Computed values

With rev-vdW-DF2, we obtain for CH$_{3}$O* on O-precovered Ru(0001), 9.8 O nm⁻² (1.02 nm² cell) a net adsorbate charge (Bader partitioning of the electron density) of -0.37 e, a work-function difference between the surface with and without the adsorbate of -0.72 eV and a highest unscaled harmonic adsorbate frequency ω$_{max}$ of 3034 cm^-1.